{"formula": "Sc2GeO4", "sg": "R-3m", "case": "at 4.5 GPa", "xc": "HSE06", "calculated smallest direct gap [eV]": 3.193}
{"formula": "HgSnS2", "sg": "Amm2", "xc": "LDA", "density of states within about 0.2 eV of the Fermi level [states/eV per atom]": 0.402, "mean Fermi velocity [10⁵ m/s]": 6.806}